DFT results

[DFT (r2SCAN)] La2In (P-6m2): magnetic moment per atom = 0.00 μB/atom